DFT results

crystal	symmetry	case	functional	remark	net magnetic moment [μB per atom]
Co4Sn	R-3m, No. 166	-	HSE06	-	1.8
LiLa2RuO6	P21/c, No. 14	-	TASK	-	0.3
RuGaO4	P21/c, No. 14	-	r2SCAN	-	0.4
Co3Pt2	P-3m1, No. 164	biaxially strained by -1.5% in the (0001) plane	AM05	-	1.1
Eu2Zn2SiGe	P-6m2, No. 187	-	PBEsol	-	2.3
HfMo2CrN4	P3m1, No. 156	-	HSE06	-	0.3
Cr3WTi2C6	C2/m	-	PBEsol	-	0.2
NpSn3	Pm-3m	+4.5% biaxial strain in the (001) plane, other dimensions held	LDA	-	0.0
Zr2FeIr	P4/mmm, No. 123	-	MN15-L	-	0.2
KRuBi2O6	R3, No. 146	biaxially strained by -2.4% in the (0001) plane	PBEsol	-	0.1
Co10NiPtAl4	Imm2	-1.5% uniaxial strain along [100]	SOGGA	-	0.8
TaWCo3Cu	R3m, No. 160	-	PBEsol	-	0.1
Sc2TiBiO6	R3	-	r2SCAN+rVV10	-	0.1
Ti2ZrMoS8	P2/m, No. 10	in the Ti2ZrMoSe8 lattice	LDA	-	0.1
Mn2Fe3Co2	Cm	-	N12	-	1.7
CoNi4Fe3	I4/mmm	on the lattice of CoPt4Fe3	HSE06	doubtful: the cells may be in different spin or electronic states, so their differences needn't come from the stated change	1.6